Within ωB97M-V//ωB97X-D3(BJ), the gas-phase ion-pair formation e⁻ + TeCl(NCO) → Te(NCO)⁺ + Cl⁻ + e⁻ (remark: not checked against measurements) is found to have a thermodynamic energy threshold E_thr at 0 K of 7.69 eV. Within ωB97M-V//ωB97X-D3(BJ), the appearance of H⁺ from gaseous NiHCl under electron impact (co-products: NiCl + 2 e⁻) (remark: not checked against measurements; an electronic state is unsure) is found to have a thermodynamic energy threshold E_thr at 0 K of 15.80 eV. the gas-phase dissociative electron attachment e⁻ + PPhCl2 → PCl2⁻ + Ph was studied in PBE0-D3(BJ)//ωB97X-D3(BJ) (remark: not checked against measurements), where its thermodynamic energy threshold E_thr at 0 K equals 1.82 eV. the gas-phase dissociative electron attachment e⁻ + PGMEA → CH3OCH2CH(CH3)OCO⁻ + CH3 (parent molecule: 1-methoxy-2-propyl acetate) was studied in ωB97M-V//ωB97X-D3(BJ) (remark: not checked against measurements), where its thermodynamic energy threshold E_thr at 0 K equals 2.52 eV. dissociative electron capture by gaseous ReO3F to give ReO2F + O⁻ was studied in PBE0-D3(BJ)//ωB97X-D3(BJ) (remark: not checked against measurements), where its thermodynamic energy threshold E_thr at 0 K equals 4.56 eV. the gas-phase dissociative electron attachment e⁻ + RuOI → RuO⁻ + I was studied in CCSD(T)//ωB97X-D3(BJ) (remark: not checked against measurements; some of this molecule's thresholds have a large triples correction; a ground state's spin is unsure), where its thermodynamic energy threshold E_thr at 0 K equals 1.06 eV. dissociative electron attachment to gas-phase SiH2(CO) yielding SiH(CO)⁻ + H was studied in ωB97M-V//ωB97X-D3(BJ) (remark: not checked against measurements), where its thermodynamic energy threshold E_thr at 0 K equals 1.54 eV. Within ωB97M-V//ωB97X-D3(BJ), dissociative electron capture by gaseous HfCl2(NH3) to give HfCl(NH3) + Cl⁻ (remark: not checked against measurements; spin-contaminated) is found to have a thermodynamic energy threshold E_thr at 0 K of 1.37 eV. dissociative electron ionisation of an isolated AlCl3(NH3) molecule into AlCl2(NH3)⁺, atomic chlorine and 2 outgoing electrons was studied in CCSD(T)//ωB97X-D3(BJ) (remark: not checked against measurements), where its thermodynamic energy threshold E_thr at 0 K equals 11.47 eV. the gas-phase dissociative ionization e⁻ + ScI2 → ScI + I⁺ + 2 e⁻ was studied in PBE0-D3(BJ)//ωB97X-D3(BJ) (remark: not checked against measurements; includes a large, rough spin-orbit shift; a ground state's spin is unsure), where its thermodynamic energy threshold E_thr at 0 K equals 13.98 eV. Within B2GP-PLYP-D3(BJ)//ωB97X-D3(BJ), the gas-phase DEA channel NiCl(OH) + e⁻ → NiCl + OH⁻ (remark: not checked against measurements; spin-contaminated; an electronic state is unsure) is found to have a thermodynamic energy threshold E_thr at 0 K of 2.50 eV. the dissociative ionization channel Sn(allyl)(g) + e⁻ → Sn(g) + allyl⁺(g) + 2 e⁻ was studied in B2GP-PLYP-D3(BJ)//ωB97X-D3(BJ) (remark: not checked against measurements; an atom's spin-orbit lowering may be too small), where its thermodynamic energy threshold E_thr at 0 K equals 10.08 eV.